Simulation summary

Bi3SbTe6 (R-3m), S substitutional on Te, an ordered alloy, on the 6c site with 3 Bi neighbours at a mean 3.07 Å by DD-RSH-CAM → distance between S and its nearest neighbor Bi in the 0 charge state 2.74 angstrom, Δr(S) from the lattice site, q = 0 0.51 angstrom